Calculated properties

| Compound | Symmetry | Theory | Heat of formation [eV per atom] |
|---|---|---|---|
| Co$_{10}$OsB$_{3}$ | Fm$\bar{3}$m, No. 225 | r²SCAN | 0.0 |